{"compound": "SiBr4 adsorbed at the bare (100) face of cubic TaN, distorted", "system": "coverage 0.65 × 10¹⁴ cm⁻², molecular state", "method": "r2SCAN+rVV10", "remark": "partly dissociated, with a bond stretched by over 18%; the thin slab distorts; the surface is metastable, as it has a lower form; at best metastable, as a reacted form is lower in r2SCAN+rVV10", "length of the shortest adsorbate-to-surface Br-Ta bond [angstrom]": 2.64, "length of the shortest adsorbate-to-surface Si-N bond [angstrom]": 1.84, "largest change in Br-Si bond length on adsorption [angstrom]": 0.557}